DFT results

[TASK] a Si vacancy near the interface of SiO2 on Si0.75Ge0.25(001) strained to Si, 7.8 Å into the Si0.75Ge0.25 from interface 1, at a site bonded to 1 Ge + 3 Si (remark: one site in one model; one charge is only metastable; the same calculation in HSE06 missed its lab check): ε(+2/+1) − E_VBM, Si0.75Ge0.25 = -0.62 eV, ε(+1/0) − E_VBM, Si0.75Ge0.25 = -0.34 eV